At the ωB97M-V//PBE0-D3(BJ) level, the gas-phase reaction TaO(NH2)3 → TaO(NH2)2 + NH2 (remark: not checked against measurements; a structure keeps a stray imaginary mode) shows a bond dissociation energy at 298 K (as an enthalpy) of 428.2 kJ/mol, a free energy change ΔG for the reaction at 298 K, 1 bar of 380 kJ/mol, a free energy change ΔG for the reaction at 500 K, 1 bar of 349 kJ/mol and a free energy change ΔG for the reaction at 700 K, 1 bar of 318 kJ/mol. According to r2SCAN-D4//PBE0-D3(BJ), the gas-phase reaction Hf(NMe2)3 → Hf(NMe2)2 + NMe2 (remark: not checked against measurements) has a bond dissociation energy at 298 K (as an enthalpy) of 358.3 kJ/mol.